Compound	Space group	Case	Functional	Remark	Result
NbRu₂Al	Fm-3m	biaxially strained by +0.5% in the (001) plane	rev-vdW-DF2	without LO-TO splitting	maximum zone-center phonon frequency (no LO-TO splitting) 300 cm-1
HfZr₃N	Pm-3m	-	PET-OMAD-S (machine-learned potential)	-	compression modulus 133 GPa
RhIn₂	I4/mcm	-	GGA-PBEsol	-	density 9.419 g/cm^3; mean nearest-neighbour distance 2.748 Å; cell parameter a 6.369 Å; lattice constant c 5.781 Å; mean interatomic distance between indium and its 15 nearest neighbouring atoms 3.236 Å
Mg₄Sb₂O	I4/mmm	-	MACE-MPA-0 (machine-learned potential)	-	G_Hill 31.77 GPa; Hill-averaged Young's modulus 80.60 GPa; second-order elastic constant C11 98.74 GPa; second-order elastic constant C12 30.47 GPa; second-order elastic constant C13 38.88 GPa; second-order elastic constant C33 110.6 GPa